DFT results

PBE run on Cs2PtC2 (P-3m1), (11-20) surface, 8.6 Å film finished: ionization energy = 2.11 eV
LDA run on CoNiSi4 (C2/m) finished: average DOS within approximately ±0.4 eV of the Fermi level = 0.190 states/eV per atom
PBEsol run on rhombohedral Hf1 P2 Sr1 (#166), Ba substitutional on Sr (BaSr), 1/7 substitution finished: average DOS within approximately ±0.4 eV of the Fermi level = 0.181 states/eV per atom
r²SCAN run on monoclinic C5 Ge5 Si1 Sn1 (#6) (remark: doubtful: the cell and its end members may not have kept one structure) finished: mixing energy relative to Ge5Si2C5 and Ge5Sn2C5 in the Pm structure = 108.2 meV/atom